Q: What does r2SCAN + spin-orbit coupling give for n-type carriers in Ba3CaSe4 [Cmmm, #65]?
A: The Seebeck coefficient at 900 K (doping 1e+18 per cm³) is -640 μV/K, the Seebeck coefficient at 900 K (doping 1e+19 per cm³) is -442 μV/K, the Seebeck coefficient at 900 K (doping 1e+20 per cm³) is -250 μV/K and the Seebeck coefficient at 900 K (doping 1e+21 per cm³) is -93 μV/K.

Task: estimate the r2SCAN + spin-orbit coupling result for electrons in Zn(AsF6)F [Imma].
Answer: Seebeck coefficient at 900 K (doping 1e+18 per cm³) -594 μV/K, Seebeck coefficient at 900 K (doping 1e+19 per cm³) -396 μV/K, Seebeck coefficient at 900 K (doping 1e+20 per cm³) -207 μV/K and Seebeck coefficient at 900 K (doping 1e+21 per cm³) -66 μV/K

Task: estimate the HSE06 + spin-orbit coupling result for p-type transport in CuPtGaO4 [Imma, #74].
Answer: Seebeck coefficient at 900 K (doping 1e+18 per cm³) 819 μV/K, Seebeck coefficient at 900 K (doping 1e+19 per cm³) 667 μV/K, Seebeck coefficient at 900 K (doping 1e+20 per cm³) 469 μV/K and Seebeck coefficient at 900 K (doping 1e+21 per cm³) 274 μV/K

Task: estimate the r2SCAN + spin-orbit coupling result for p-type transport in PdPt3Se8 [R-3m, #166] (remark: The undoped crystal's own electrons and holes change the coefficient by 10 μV/K or more up to 10²⁰ per cm³ at 300 K, up to 10²⁰ at 600 K and up to 10²¹ at 900 K, and the second set's often at heavier doping and lower temperature too. Those values, of which some even have their sign reversed, hang on the overlap, and on giving electrons and holes the same relaxation time. r2SCAN can close a real gap. HSE06 gives these bands a gap of 0.06 eV).
Answer: Seebeck coefficient at 900 K (doping 1e+18 per cm³) -35 μV/K, Seebeck coefficient at 900 K (doping 1e+19 per cm³) -33 μV/K, Seebeck coefficient at 900 K (doping 1e+20 per cm³) -8 μV/K and Seebeck coefficient at 900 K (doping 1e+21 per cm³) 93 μV/K

Task: estimate the HSE06 + spin-orbit coupling result for n-type carriers in Ca2Zn2As3 [C2/m, #12].
Answer: Seebeck coefficient at 900 K (doping 1e+18 per cm³) -307 μV/K, Seebeck coefficient at 900 K (doping 1e+19 per cm³) -394 μV/K, Seebeck coefficient at 900 K (doping 1e+20 per cm³) -209 μV/K and Seebeck coefficient at 900 K (doping 1e+21 per cm³) -57 μV/K

Q: What does r2SCAN + spin-orbit coupling give for p-type transport in Na(C2H5O2N)(NO3) [Cc, #9]?
A: The Seebeck coefficient at 900 K (doping 1e+18 per cm³) is 761 μV/K, the Seebeck coefficient at 900 K (doping 1e+19 per cm³) is 563 μV/K, the Seebeck coefficient at 900 K (doping 1e+20 per cm³) is 364 μV/K and the Seebeck coefficient at 900 K (doping 1e+21 per cm³) is 163 μV/K.

Task: estimate the HSE06 + spin-orbit coupling result for electrons in K2O2 [Cmce].
Answer: Seebeck coefficient at 900 K (doping 1e+18 per cm³) -709 μV/K, Seebeck coefficient at 900 K (doping 1e+19 per cm³) -510 μV/K, Seebeck coefficient at 900 K (doping 1e+20 per cm³) -314 μV/K and Seebeck coefficient at 900 K (doping 1e+21 per cm³) -130 μV/K

Q: What does HSE06 + spin-orbit coupling give for n-type carriers in GeSi7 [P-43m, #215]?
A: The Seebeck coefficient at 900 K (doping 1e+18 per cm³) is -548 μV/K, the Seebeck coefficient at 900 K (doping 1e+19 per cm³) is -423 μV/K, the Seebeck coefficient at 900 K (doping 1e+20 per cm³) is -245 μV/K and the Seebeck coefficient at 900 K (doping 1e+21 per cm³) is -120 μV/K.

Q: What does r2SCAN + spin-orbit coupling give for p-type transport in CaMgZnF6 [P-31c, #163] (remark: The holes are so heavy that they may hop rather than move in bands, which the calculation assumes)?
A: The Seebeck coefficient at 900 K (doping 1e+18 per cm³) is 898 μV/K, the Seebeck coefficient at 900 K (doping 1e+19 per cm³) is 700 μV/K, the Seebeck coefficient at 900 K (doping 1e+20 per cm³) is 501 μV/K and the Seebeck coefficient at 900 K (doping 1e+21 per cm³) is 301 μV/K.

Task: estimate the r2SCAN + spin-orbit coupling result for p-type transport in NaCl-type SnSe (remark: The undoped crystal's own electrons and holes change the coefficient by 10 μV/K or more up to 10¹⁸ per cm³ at 300 K, up to 10¹⁹ at 600 K and up to 10²⁰ at 900 K, and the second set's often at heavier doping and lower temperature too. Those values, of which some even have their sign reversed, hang on the gap, and on giving electrons and holes the same relaxation time. r2SCAN usually makes a gap too narrow. HSE06 gives these bands a gap of 0.20 eV).
Answer: Seebeck coefficient at 900 K (doping 1e+18 per cm³) -6 μV/K, Seebeck coefficient at 900 K (doping 1e+19 per cm³) 20 μV/K, Seebeck coefficient at 900 K (doping 1e+20 per cm³) 163 μV/K and Seebeck coefficient at 900 K (doping 1e+21 per cm³) 103 μV/K

Task: estimate the HSE06 + spin-orbit coupling result for p-type transport in Ga2Se3 [I4_1md, #109].
Answer: Seebeck coefficient at 900 K (doping 1e+18 per cm³) 668 μV/K, Seebeck coefficient at 900 K (doping 1e+19 per cm³) 471 μV/K, Seebeck coefficient at 900 K (doping 1e+20 per cm³) 283 μV/K and Seebeck coefficient at 900 K (doping 1e+21 per cm³) 126 μV/K

Q: What does HSE06 + spin-orbit coupling give for p-type transport in anti-K2NiF4-type Ca4As2O?
A: The Seebeck coefficient at 900 K (doping 1e+18 per cm³) is 647 μV/K, the Seebeck coefficient at 900 K (doping 1e+19 per cm³) is 449 μV/K, the Seebeck coefficient at 900 K (doping 1e+20 per cm³) is 259 μV/K and the Seebeck coefficient at 900 K (doping 1e+21 per cm³) is 114 μV/K.

Q: What does r2SCAN + spin-orbit coupling give for n-type carriers in Cu2InGaSe4 [I-42m, #121] (remark: The undoped crystal's own electrons and holes change the coefficient by 10 μV/K or more up to 10¹⁸ per cm³ at 600 K and up to 10¹⁹ at 900 K, and the second set's often at heavier doping and lower temperature too. Those values hang on the gap, and on giving electrons and holes the same relaxation time. r2SCAN usually makes a gap too narrow. HSE06 gives these bands a gap of 0.78 eV)?
A: The Seebeck coefficient at 900 K (doping 1e+18 per cm³) is -78 μV/K, the Seebeck coefficient at 900 K (doping 1e+19 per cm³) is -109 μV/K and the Seebeck coefficient at 900 K (doping 1e+20 per cm³) is -111 μV/K.

Task: estimate the HSE06 result for p-type transport in Sc2(SeO3)2(SeO4) [P2_1/c, #14] (remark: The holes are so heavy that they may hop rather than move in bands, which the calculation assumes).
Answer: Seebeck coefficient at 900 K (doping 1e+18 per cm³) 774 μV/K, Seebeck coefficient at 900 K (doping 1e+19 per cm³) 576 μV/K, Seebeck coefficient at 900 K (doping 1e+20 per cm³) 377 μV/K and Seebeck coefficient at 900 K (doping 1e+21 per cm³) 177 μV/K

Task: estimate the HSE06 + spin-orbit coupling result for n-type carriers in Hg3ZnS4 [P-43m, #215].
Answer: Seebeck coefficient at 900 K (doping 1e+18 per cm³) -356 μV/K, Seebeck coefficient at 900 K (doping 1e+19 per cm³) -176 μV/K and Seebeck coefficient at 900 K (doping 1e+20 per cm³) -63 μV/K

Q: What does HSE06 + spin-orbit coupling give for p-type transport in C2H5LiS [P2_1/c, #14]?
A: The Seebeck coefficient at 900 K (doping 1e+18 per cm³) is 793 μV/K, the Seebeck coefficient at 900 K (doping 1e+19 per cm³) is 595 μV/K, the Seebeck coefficient at 900 K (doping 1e+20 per cm³) is 396 μV/K and the Seebeck coefficient at 900 K (doping 1e+21 per cm³) is 192 μV/K.

Q: What does HSE06 + spin-orbit coupling give for holes in BaSr2(PO4)2 [R-3m]?
A: The Seebeck coefficient at 900 K (doping 1e+18 per cm³) is 868 μV/K, the Seebeck coefficient at 900 K (doping 1e+19 per cm³) is 669 μV/K, the Seebeck coefficient at 900 K (doping 1e+20 per cm³) is 471 μV/K and the Seebeck coefficient at 900 K (doping 1e+21 per cm³) is 272 μV/K.

Q: What does HSE06 + spin-orbit coupling give for p-type transport in Au2B2SeS3 [C2, #5]?
A: The Seebeck coefficient at 900 K (doping 1e+18 per cm³) is 661 μV/K, the Seebeck coefficient at 900 K (doping 1e+19 per cm³) is 464 μV/K, the Seebeck coefficient at 900 K (doping 1e+20 per cm³) is 281 μV/K and the Seebeck coefficient at 900 K (doping 1e+21 per cm³) is 146 μV/K.

Q: What does HSE06 + spin-orbit coupling give for electrons in NbO2 [I41/a]?
A: The Seebeck coefficient at 900 K (doping 1e+18 per cm³) is -705 μV/K, the Seebeck coefficient at 900 K (doping 1e+19 per cm³) is -526 μV/K, the Seebeck coefficient at 900 K (doping 1e+20 per cm³) is -330 μV/K and the Seebeck coefficient at 900 K (doping 1e+21 per cm³) is -155 μV/K.

Q: What does HSE06 + spin-orbit coupling give for electrons in KAl(CO3)(OH)2 [Cmcm]?
A: The Seebeck coefficient at 900 K (doping 1e+18 per cm³) is -585 μV/K, the Seebeck coefficient at 900 K (doping 1e+19 per cm³) is -388 μV/K, the Seebeck coefficient at 900 K (doping 1e+20 per cm³) is -205 μV/K and the Seebeck coefficient at 900 K (doping 1e+21 per cm³) is -84 μV/K.

Q: What does HSE06 + spin-orbit coupling give for electrons in BaV2O6 [C2/m] (remark: The electrons are so heavy that they may hop rather than move in bands, which the calculation assumes)?
A: The Seebeck coefficient at 900 K (doping 1e+18 per cm³) is -901 μV/K, the Seebeck coefficient at 900 K (doping 1e+19 per cm³) is -703 μV/K, the Seebeck coefficient at 900 K (doping 1e+20 per cm³) is -504 μV/K and the Seebeck coefficient at 900 K (doping 1e+21 per cm³) is -304 μV/K.

Task: estimate the r2SCAN + spin-orbit coupling result for holes in orthorhombic LaInO3 [Pnma].
Answer: Seebeck coefficient at 900 K (doping 1e+18 per cm³) 821 μV/K, Seebeck coefficient at 900 K (doping 1e+19 per cm³) 623 μV/K, Seebeck coefficient at 900 K (doping 1e+20 per cm³) 425 μV/K and Seebeck coefficient at 900 K (doping 1e+21 per cm³) 235 μV/K

Q: What does r2SCAN + spin-orbit coupling give for n-type carriers in beta-NaCaAlF6?
A: The Seebeck coefficient at 900 K (doping 1e+18 per cm³) is -568 μV/K, the Seebeck coefficient at 900 K (doping 1e+19 per cm³) is -371 μV/K and the Seebeck coefficient at 900 K (doping 1e+20 per cm³) is -184 μV/K.

Q: What does r2SCAN + spin-orbit coupling give for p-type transport in La4N2Te2Se [C2/m, #12] (remark: The undoped crystal's own electrons and holes change the coefficient by 10 μV/K or more up to 10¹⁸ per cm³ at 900 K, and the second set's often at heavier doping and lower temperature too. Those values hang on the gap, and on giving electrons and holes the same relaxation time. r2SCAN usually makes a gap too narrow. HSE06 gives these bands a gap of 1.21 eV)?
A: The Seebeck coefficient at 900 K (doping 1e+18 per cm³) is 335 μV/K, the Seebeck coefficient at 900 K (doping 1e+19 per cm³) is 457 μV/K, the Seebeck coefficient at 900 K (doping 1e+20 per cm³) is 274 μV/K and the Seebeck coefficient at 900 K (doping 1e+21 per cm³) is 117 μV/K.

Q: What does r2SCAN + spin-orbit coupling give for holes in Bi3ScO6 [P21/c]?
A: The Seebeck coefficient at 900 K (doping 1e+18 per cm³) is 779 μV/K, the Seebeck coefficient at 900 K (doping 1e+19 per cm³) is 580 μV/K, the Seebeck coefficient at 900 K (doping 1e+20 per cm³) is 383 μV/K and the Seebeck coefficient at 900 K (doping 1e+21 per cm³) is 190 μV/K.

Task: estimate the HSE06 + spin-orbit coupling result for p-type transport in Ba2Zr3O8 [C2/m, #12].
Answer: Seebeck coefficient at 900 K (doping 1e+18 per cm³) 848 μV/K, Seebeck coefficient at 900 K (doping 1e+19 per cm³) 650 μV/K, Seebeck coefficient at 900 K (doping 1e+20 per cm³) 451 μV/K and Seebeck coefficient at 900 K (doping 1e+21 per cm³) 253 μV/K

Q: What does HSE06 + spin-orbit coupling give for n-type carriers in pyrite-type PtSb2?
A: The Seebeck coefficient at 900 K (doping 1e+18 per cm³) is 79 μV/K, the Seebeck coefficient at 900 K (doping 1e+19 per cm³) is 62 μV/K, the Seebeck coefficient at 900 K (doping 1e+20 per cm³) is -89 μV/K and the Seebeck coefficient at 900 K (doping 1e+21 per cm³) is -106 μV/K.

Task: estimate the r2SCAN + spin-orbit coupling result for electrons in Ag2SiTe2Se [Cmc21] (remark: The undoped crystal's own electrons and holes change the coefficient by 10 μV/K or more up to 10¹⁸ per cm³ at 900 K, and the second set's often at heavier doping and lower temperature too. Those values hang on the gap, and on giving electrons and holes the same relaxation time. r2SCAN usually makes a gap too narrow. HSE06 gives these bands a gap of 1.03 eV).
Answer: Seebeck coefficient at 900 K (doping 1e+18 per cm³) -276 μV/K, Seebeck coefficient at 900 K (doping 1e+19 per cm³) -333 μV/K, Seebeck coefficient at 900 K (doping 1e+20 per cm³) -202 μV/K and Seebeck coefficient at 900 K (doping 1e+21 per cm³) -98 μV/K

Q: What does r2SCAN + spin-orbit coupling give for p-type transport in Sn2OF2 [C2/m, #12]?
A: The Seebeck coefficient at 900 K (doping 1e+18 per cm³) is 751 μV/K, the Seebeck coefficient at 900 K (doping 1e+19 per cm³) is 552 μV/K, the Seebeck coefficient at 900 K (doping 1e+20 per cm³) is 354 μV/K and the Seebeck coefficient at 900 K (doping 1e+21 per cm³) is 162 μV/K.

Q: What does r2SCAN + spin-orbit coupling give for n-type carriers in Ba3W2O9 [R-3c, #167] (remark: The electrons are so heavy that they may hop rather than move in bands, which the calculation assumes)?
A: The Seebeck coefficient at 900 K (doping 1e+18 per cm³) is -802 μV/K, the Seebeck coefficient at 900 K (doping 1e+19 per cm³) is -604 μV/K, the Seebeck coefficient at 900 K (doping 1e+20 per cm³) is -405 μV/K and the Seebeck coefficient at 900 K (doping 1e+21 per cm³) is -205 μV/K.

Task: estimate the HSE06 + spin-orbit coupling result for p-type transport in antiperovskite Sr3GeO [Pnma, #62].
Answer: Seebeck coefficient at 900 K (doping 1e+18 per cm³) 360 μV/K, Seebeck coefficient at 900 K (doping 1e+19 per cm³) 384 μV/K, Seebeck coefficient at 900 K (doping 1e+20 per cm³) 207 μV/K and Seebeck coefficient at 900 K (doping 1e+21 per cm³) 71 μV/K

Task: estimate the r2SCAN + spin-orbit coupling result for n-type carriers in Ba3Si2B6O16 [P-1, #2].
Answer: Seebeck coefficient at 900 K (doping 1e+18 per cm³) -596 μV/K, Seebeck coefficient at 900 K (doping 1e+19 per cm³) -398 μV/K, Seebeck coefficient at 900 K (doping 1e+20 per cm³) -213 μV/K and Seebeck coefficient at 900 K (doping 1e+21 per cm³) -85 μV/K